DFT results

Task: estimate the DFT-r2SCAN result for S diffusion along the (20-21)[1-210] symmetric tilt grain boundary in hcp Ru (remark: this method missed its lab check).
Answer: [12̄10] diffusion activation energy, migration plus any defect formation 2.19 eV, [101̄4̄] diffusion activation energy, migration plus any defect formation 4.12 eV, minimum activation energy over directions, referenced to bulk diffusion -0.80 eV and effective boundary activation energy with segregation, Q_gb + E_seg, minus the bulk activation energy (lowest-Q direction) -2.39 eV

Q: What does DFT-PBEsol give for intergranular diffusion of W along the Σ5 (001) twist grain boundary of fcc Rh (remark: the same calculation in r2SCAN missed its lab check)?
A: The [310] diffusion activation energy, migration plus any defect formation is 2.48 eV, the [1̄30] diffusion activation energy, migration plus any defect formation is 2.45 eV, the minimum activation energy over directions, referenced to bulk diffusion is -1.99 eV and the effective boundary activation energy with segregation, Q_gb + E_seg, minus the bulk activation energy (lowest-Q direction) is -2.17 eV.

Q: What does DFT-r2SCAN give for Ag diffusion along the coincidence interface of Cu(111) with N-terminated wurtzite AlN(000-1) (matched at 13:9 surface cells, rotated by 13.9°, AlN strained by -2.2% and -2.2%) (remark: this method missed its lab check; an idealized interface; the cell's two interfaces act on each other across the thin layer)?
A: The [1̄01] diffusion activation energy, migration plus any defect formation is 0.86 eV, the [12̄1] diffusion activation energy, migration plus any defect formation is 0.86 eV, the minimum activation energy over directions, referenced to bulk diffusion is -0.94 eV and the effective boundary activation energy with segregation, Q_gb + E_seg, minus the bulk activation energy (lowest-Q direction) is -1.31 eV.

Q: What does DFT-r2SCAN give for nickel diffusion along the coincidence-site-lattice interface between rhodium (111) and titanium-terminated TiN(111) (matched at 16:13 surface cells, rotated by 13.9°, TiN strained by -0.4% and -0.4%) (remark: this method missed its lab check; an idealized interface; metastable, as the host can rebuild around the defect)?
A: The [1̄01] diffusion activation energy, migration plus any defect formation is 3.19 eV, the [12̄1] diffusion activation energy, migration plus any defect formation is 3.19 eV, the minimum activation energy over directions, referenced to bulk diffusion is -0.24 eV and the effective boundary activation energy with segregation, Q_gb + E_seg, minus the bulk activation energy (lowest-Q direction) is -0.37 eV.

Q: What does DFT-PBEsol give for B diffusion along the coincidence interface of Cu(111) with β-Si₃N₄(0001) (matched at 9:1 surface cells, rotated by 0°, Si3N4 strained by -0.3% and -0.3%) (remark: the same calculation in r2SCAN missed its lab check; an idealized interface; a path might leave an antisite behind)?
A: The [1̄01] diffusion activation energy, migration plus any defect formation is 1.20 eV, the [12̄1] diffusion activation energy, migration plus any defect formation is 1.20 eV, the minimum activation energy over directions, referenced to bulk diffusion is 0.23 eV and the effective boundary activation energy with segregation, Q_gb + E_seg, minus the bulk activation energy (lowest-Q direction) is -0.77 eV.

Q: What does DFT-r2SCAN give for Zn diffusion along the Σ11 (113)[1-10] symmetric tilt grain boundary in fcc Ir (remark: this method missed its lab check)?
A: The [11̄0] diffusion activation energy, migration plus any defect formation is 2.70 eV, the [332̄] diffusion activation energy, migration plus any defect formation is 3.75 eV, the minimum activation energy over directions, referenced to bulk diffusion is -1.41 eV and the effective boundary activation energy with segregation, Q_gb + E_seg, minus the bulk activation energy (lowest-Q direction) is -1.65 eV.

Task: estimate the DFT-r2SCAN result for Y diffusion along the Rh(111)/Al-terminated α-Al₂O₃(0001) coincidence interface (matched at 3:1 surface cells, rotated by 30°, Al2O3 strained by -2.2% and -2.2%) (remark: this method missed its lab check; an idealized interface; the cell's two interfaces act on each other across the thin layer).
Answer: [1̄01] diffusion activation energy, migration plus any defect formation 2.27 eV, [12̄1] diffusion activation energy, migration plus any defect formation 2.27 eV, minimum activation energy over directions, referenced to bulk diffusion -0.86 eV and effective boundary activation energy with segregation, Q_gb + E_seg, minus the bulk activation energy (lowest-Q direction) -2.95 eV

Task: estimate the DFT-PBEsol result for bulk diffusion of O in Al (remark: the same calculation in r2SCAN missed its lab check).
Answer: Q_d, including any defect formation 1.04 eV

Q: What does RPBE give for H diffusion along the coincidence interface of Cu(111) with Si-terminated 3C-SiC(111) (matched at 13:9 surface cells, rotated by 13.9°, SiC strained by -1.4% and -1.4%) (remark: the same calculation in r2SCAN missed its lab check; an idealized interface)?
A: The [1̄01] diffusion activation energy, migration plus any defect formation is 0.34 eV, the [12̄1] diffusion activation energy, migration plus any defect formation is 0.34 eV, the minimum activation energy over directions, referenced to bulk diffusion is 0.02 eV and the effective boundary activation energy with segregation, Q_gb + E_seg, minus the bulk activation energy (lowest-Q direction) is -0.13 eV.

Task: estimate the DFT-r2SCAN result for interface diffusion of Mg along the Rh(111)‖3C-SiC(111) coincidence interface (Si-terminated 3C-SiC) (matched at 4:3 surface cells, rotated by 30°, SiC strained by 0.7% and 0.7%) (remark: this method missed its lab check; an idealized interface).
Answer: [1̄01] diffusion activation energy, migration plus any defect formation 3.25 eV, [12̄1] diffusion activation energy, migration plus any defect formation 3.25 eV, minimum activation energy over directions, referenced to bulk diffusion -0.34 eV and effective boundary activation energy with segregation, Q_gb + E_seg, minus the bulk activation energy (lowest-Q direction) -0.67 eV

Task: estimate the DFT-r2SCAN result for Mn migration along a Σ3 [11̄0](111) symmetric tilt boundary of bcc-Mo (remark: this method missed its lab check).
Answer: [11̄0] diffusion activation energy, migration plus any defect formation 2.02 eV, [112̄] diffusion activation energy, migration plus any defect formation 2.02 eV, minimum activation energy over directions, referenced to bulk diffusion -2.34 eV and effective boundary activation energy with segregation, Q_gb + E_seg, minus the bulk activation energy (lowest-Q direction) -2.90 eV

Task: estimate the RPBE result for P diffusion along the symmetrical [11̄0] tilt boundary (Σ = 3, (111) boundary plane) in face-centred cubic Cu (remark: the same calculation in r2SCAN missed its lab check).
Answer: [11̄0] diffusion activation energy, migration plus any defect formation 1.28 eV, [112̄] diffusion activation energy, migration plus any defect formation 1.28 eV, minimum activation energy over directions, referenced to bulk diffusion -0.01 eV and effective boundary activation energy with segregation, Q_gb + E_seg, minus the bulk activation energy (lowest-Q direction) -0.03 eV